Calculated properties

N2O* → NO* + N* on Mo(110) by rev-vdW-DF2 (remark: this method missed its lab check; it probably has a faster way to split; only an estimate, as no saddle converged; a reactant or product has no intact minimum) -> transition-state energy referenced to the vapour-phase reactant -2.41 eV
decomposition of adsorbed SiH3OH to adsorbed SiH3 and adsorbed OH on the Ru(0001) surface by optB88-vdW//rev-vdW-DF2 (remark: the same calculation in rev-vdW-DF2 missed its lab check; it probably has a faster way to split; only an estimate, as no saddle converged; a reactant or product has no intact minimum) -> transition-state energy referenced to the vapour-phase reactant -1.53 eV